First-principles data

Within r²SCAN+rVV10, Cu2Ga2TeS3 [C2] is found to have a mass density of 5.01 g cm⁻³, a decomposition energy (negative if stable) of 40 meV per atom and an E$_{coh}$ per atom of 3.83 eV atom⁻¹.
Within r²SCAN, with independent particles, Sc$_7$NCl$_{12}$ [R$\bar{3}$, #148] is found to have a k (film, λ = 248 nm) of 0.17 and a film refractive index at 248 nm of 2.15.
Within DFT-HSE06, AgCu$_2$SbS$_4$ [I$\bar{4}$2m, #121] (temperature: 300) is found to have a maximum directional lattice thermal conductivity κ$_{lat}$ at T = 300 K (BTE with HSE06 force constants) of 1.82 W/(m K), a mean phonon thermal conductivity κ$_{ph}$ at 300 K for isotopically pure material (Boltzmann transport, HSE06) of 1.78 W/(m K), a four-phonon scattering fraction for heat-carrying phonons at 300 K (BTE, HSE06) of 29.2 %, a HSE06 BTE mean free path Λ$_{50}$ at 50% thermal conductivity accumulation at 300 K of 50.1 nm, a lattice contribution to the a-axis thermal conductivity at 300 K (HSE06 + BTE) of 1.82 W/(m K) and a BTE-calculated LTC along the b axis at 300 K using HSE06 of 1.82 W/(m K).
ScCu$_2$P$_2$ [P$\bar{3}$m1, #164] was studied in r²SCAN with the coupling to phonons, where its Sommerfeld constant from r2SCAN with any spin-orbit coupling correction included equals 6.34 mJ/(mol K²).